Calculated properties

r2SCAN+rVV10 with HSE06 band edges gives P42/mnm TaO2(100) on Ia-3 Lu2O3(110) (remark: this method failed a lab check: a barrier's change between two metals on one substrate) a Schottky barrier Φn of 1.88 eV and a Schottky barrier Φp of 3.83 eV. r2SCAN with hybrid band edges predicts that a-AlO1.29N0.14 on a GaN substrate (remark: a learned potential made the glass; this method failed a lab check: barrier for electrons) has an electron barrier height of 2.30 eV. r2SCAN+rVV10 with HSE06 band edges gives Pd5B2 (100) [C2/c] deposited on TiO2 (100) [P42/mnm] (remark: this method failed a lab check: a barrier's change between two metals on one substrate) a Schottky barrier Φn of 0.462 eV and a Schottky barrier Φp of 2.91 eV. r2SCAN+rVV10 with HSE06 band edges gives Ru (10-10) [P63/mmc] deposited on Ba2PbO4 (001) [I4/mmm] (remark: this method failed a lab check: a barrier's change between two metals on one substrate) a Schottky barrier Φn of -0.171 eV and a Schottky barrier Φp of 2.58 eV. r2SCAN+rVV10 with HSE06 band edges predicts that ZrTe (11-20) [P-6m2] deposited on Ca3GeO (110) [Imma] (remark: this method failed a lab check: a barrier's change between two metals on one substrate) has a Schottky barrier Φn of 0.399 eV and a Schottky barrier Φp of 0.211 eV. r2SCAN+rVV10 with HSE06 band edges predicts that NbRu (101) [P4/mmm] deposited on SrTiO3 (110) [Pm-3m] (remark: this method failed a lab check: a barrier's change between two metals on one substrate) has a Schottky barrier Φn of 0.133 eV and a Schottky barrier Φp of 3.20 eV. r2SCAN+rVV10 with HSE06 band edges gives the ML WSe2/Ni (100) interface (remark: this method failed a lab check: a barrier's change between two contacts, against spectra) a Schottky barrier Φn of 0.846 eV and a Schottky barrier Φp of 0.903 eV. r2SCAN+rVV10 with HSE06 band edges predicts that CoGa (110) [Pm-3m] deposited on LiF (100) [Fm-3m] (remark: this method failed a lab check: a barrier's change between two metals on one substrate) has a Schottky barrier Φn of 6.89 eV and a Schottky barrier Φp of 4.96 eV. r2SCAN+rVV10 with HSE06 band edges predicts that monolayer MoSSe (Se side down) on Y(0001) (remark: this method failed a lab check: a barrier's change between two contacts, against spectra) has a Schottky barrier Φn of 0.655 eV and a Schottky barrier Φp of 1.29 eV. r2SCAN+rVV10 with HSE06 band edges gives Au (100) [Fm-3m] deposited on BaTiO3 (100) [Amm2] (remark: this method failed a lab check: a barrier's change between two metals on one substrate) a Schottky barrier Φn of 0.298 eV and a Schottky barrier Φp of 3.22 eV. r2SCAN+rVV10 with HSE06 band edges gives Re (0001)/wolframite-type MgWO4 (010) a Schottky barrier Φn of 0.706 eV. r2SCAN+rVV10 with HSE06 band edges predicts that Ti (0001) [P63/mmc] deposited on In2Ge2O7 (010) [C2/m], lattice match 3 (remark: this method failed a lab check: a barrier's change between two metals on one substrate) has a Schottky barrier Φn of -0.0757 eV and a Schottky barrier Φp of 3.95 eV. r2SCAN+rVV10 with HSE06 band edges gives I4/mmm In(110) on C2/m HgCdO2(100) (remark: this method failed a lab check: a barrier's change between two metals on one substrate) a Schottky barrier Φn of -0.0688 eV and a Schottky barrier Φp of 1.92 eV. r2SCAN+rVV10 with HSE06 band edges gives Sc2C (01-11) [P-3m1] deposited on SiB3 (010) [Imma] (remark: this method failed a lab check: a barrier's change between two metals on one substrate) a Schottky barrier Φn of 0.629 eV and a Schottky barrier Φp of 1.56 eV. r2SCAN+rVV10 with HSE06 band edges predicts that TiSi2 (001) [Fddd] deposited on BaSnO3 (100) [Pm-3m], lattice match 3 (remark: this method failed a lab check: a barrier's change between two metals on one substrate) has a Schottky barrier Φn of -0.736 eV and a Schottky barrier Φp of 3.32 eV. r2SCAN+rVV10 with HSE06 band edges predicts that HoTe (100) [Fm-3m] deposited on BaSnO3 (100) [Pm-3m] (remark: this method failed a lab check: a barrier's change between two metals on one substrate; 4f levels left out) has a Schottky barrier Φn of 0.396 eV and a Schottky barrier Φp of 2.19 eV.